| formula | space group | system | functional | remark | specific surface energy [J/m^2] |
|---|---|---|---|---|---|
| CaAl2Si2-type BaCd2As2 (10-12) surface | - | - | r2SCAN meta-GGA | - | 0.57 |
| PbSn15S32 (12-32) surface | No. 166 | - | r2SCAN meta-GGA | may be polar | 0.41 |
| Hf3Cu4Si2 | P-62m | (21-30) surface | GGA-PBEsol | - | 2.35 |
| Y3NiRh (101) surface | No. 11 | no spin | r2SCAN meta-GGA | - | 1.06 |
| Ni2MnGa | I4/mmm | (213) surface | r2SCAN meta-GGA | - | 1.92 |
| Ti3WMo2B4 (100) surface | No. 38 | - | r2SCAN meta-GGA | - | 3.54 |
| ScWSi (101) surface | No. 62 | - | r2SCAN meta-GGA | - | 2.02 |
| Hf3Cu3N (331) surface | No. 227 | - | r2SCAN meta-GGA | - | 2.13 |